DFT results

crystal & case & theory & remark & initial-state contribution to the Si 2p core-level shift relative to the perfect crystal [eV] \\
\hline
diamond cubic silicon & S-Te pair (S_Si–Te_Si), charge 0, atom: Si with 1 S at 2.31 Å and 3 Si at 2.33 to 2.34 Å, 2.3 Å from the defect & r2SCAN ΔSCF & such values missed their lab check; one k-point can split like atoms by about 0.3 eV; the frozen core may make Si's shifts 10 to 20% too large & 0.63 \\